| crystal | system | method | remark | log10 of the uptake rate on oxidised Co over that on SiO2 (150 °C) |
|---|---|---|---|---|
| wurtzite CoO(0001) with 5.7 bridging OH per nm² (a model of cobalt's native oxide) versus amorphous SiO2 with 4.1 OH per nm² | initial uptake of tricarbonyl(trimethylenemethane)ruthenium after the inhibitor acetylacetone (enol) (100 Pa; a layer with a one-molecule gap in each cell wherever it stays), 10 Pa precursor partial pressure | transition-state theory on rev-vdW-DF2//r²SCAN+rVV10 (no better than guessing on published processes) | this method missed its lab check on sticking probabilities; first steps on ideal surfaces, not a film's selectivity; one patch of a glass that a learned potential made; the reference surface relaxed to a lower form; the slab has a lower form; this approach missed its lab check on selectivity; this method nearly closes the oxide's gap; uptake on oxidised Co may be too high | -1.0 |